{"formula": "Ca1 Mg14 Zr1", "sg": "No. 123", "case": "neutral interstitial oxygen, 32-atom supercell", "xc": "DFT (r2SCAN)", "largest shift of a host atom [Å]": 0.042}
{"formula": "HgZn5Te6", "sg": "P3m1", "case": "neutral Zn interstitial, 36-atom cell", "xc": "DFT (r2SCAN)", "remark": "doubtful: a label or description may not fit the structure that was computed", "largest shift of a host atom [Å]": 2.769}